DFT results

Boltzmann equation in r2SCAN+rVV10 run on Lu2TeS2 (space group Immm) finished: relative coherence contribution to the lattice thermal conductivity at 300 K (BTE, r2SCAN) = 1.64 %, lattice thermal conductivity anisotropy ratio κ_max/κ_min at 300 K (BTE, r2SCAN) = 1.60, lattice thermal conductivity along the least conductive direction at 300 K (BTE, r2SCAN) = 3.37 W/m-K, mean relative spectral width of the phonon modes at 300 K from Boltzmann transport theory at the r²SCAN level = 4.45 %, r2SCAN BTE lattice thermal conductivity at 300 K, averaged over x, y and z = 4.70 W/m-K
TASK run on Hf3Ni3Sb4 (space group I-43d) finished: calculated bandgap energy = 0.81 eV
HSE run on CrVO4-type InPO4 (space group Cmcm) finished: calculated bandgap energy = 4.48 eV [observed: band gap = 3.8 eV]
AMSET without the carriers' screening of phonons (r2SCAN's bands fitted to HSE06's, with spin-orbit coupling) run on Cd4TeS3 (space group I-42m), temperature: 300, bands: hse06, carriers: electrons, doping: 19 finished: n-type Seebeck coefficient S (10¹⁹ cm⁻³, 300 K, AMSET) = -96 uV/K, AMSET power factor at 300 K and optimal electron doping = 2.4 μW/(cm K²), n-type PF_max at 300 K (AMSET, best axis) = 2.5 μW/(cm K²), AMSET n-type PF_best/PF_worst at 300 K and the optimal doping for the best axis = 1.0, peak n-type ZT at 300 K with an assumed lattice thermal conductivity = 0.07
Boltzmann equation in r2SCAN run on La2W3O12 (space group C2/c) finished: relative coherence contribution to the lattice thermal conductivity at 300 K (BTE, r2SCAN) = 21.41 %, mean phonon Γ/ω (r2SCAN, 300 K) = 2.9 %
r²SCAN run on SrSnI4(100) surface (space group C2/m) finished: surface formation energy = 0.02 J/m^2
r²SCAN run on Ti8C5 (space group R-3m) finished: magnetic moment per atom = 0.00 μ_B/atom
r²SCAN run on BaCu2S2 (space group I41/amd), (001) surface (remark: may be polar) finished: surface formation energy = 0.92 J/m^2
r²SCAN run on ZrNb2C2 (space group Immm) finished: r2SCAN λ⟨ω²⟩ with spin-orbit correction where applied = 562 meV², α²F-weighted log-average phonon energy from r2SCAN, including any correction for SOC = 30.6 meV, thermodynamic critical field H_c at 0 K = 0 mT
r2SCAN+rVV10 run on K3SbS3 (space group P213) finished: bulk modulus K = 19 GPa
GGA-PBEsol run on Li2PbGeS4 (space group I-42m), temperature: 300 finished: lattice thermal conductivity along the most conductive direction at 300 K from the Boltzmann transport equation with PBEsol = 1.01 W/m-K, directionally averaged isotopically pure lattice thermal conductivity κ_lat at 300 K from the Boltzmann transport equation with the PBEsol functional = 0.96 W/m-K, relative contribution of four-phonon processes to the scattering of heat-carrying modes at 300 K, from the Boltzmann transport equation with the PBEsol functional = 25.2 %, Λ_50 (PBEsol phonon BTE, 300 K) = 2.1 nm, κ_L along a at 300 K (PBEsol, phonon BTE) = 1.01 W/m-K, lattice thermal conductivity along the b axis at 300 K from the Boltzmann transport equation with PBEsol = 1.01 W/m-K
r²SCAN run on LaRhGa4Ge2 (space group R-3m) finished: E_f = -0.45 eV atom⁻¹
r²SCAN run on CoAl6Si2 (space group P-62m) finished: crystallographic density D_x = 3.38 g/cm3, energy relative to competing phases = 73 meV atom⁻¹, cohesive energy E_c = 4.06 eV atom⁻¹, N(E_F) = 0.18 per eV per atom
r²SCAN run on B2 MgRh finished: λ⟨ω²⟩ = 63 meV², α²F-weighted log-average phonon energy from r2SCAN, including any correction for SOC = 14.7 meV
r2SCAN+U run on double perovskite Sr2CrTaO6 finished: crystallographic density D_x = 6.80 g/cm3, energy relative to competing phases = -61 meV atom⁻¹
r²SCAN run on K2MgS2 (space group Ibam) finished: G = 12 GPa, Young's modulus (Y) = 31 GPa